DFT results

Compound	Symmetry	Functional	Theoretical excess of the least direct gap over the band gap by DD-RSH-CAM [eV]
AlInHgTe4	I-4	DD-RSH-CAM with spin-orbit coupling	0.00
Li6Mg5In4Cl20	I4/mmm	DD-RSH-CAM with spin-orbit coupling	0.00
LiGaSe2	Pna21	DD-RSH-CAM with spin-orbit coupling	0.00
SnB2O3F2	P31m	DD-RSH-CAM with spin-orbit coupling	0.21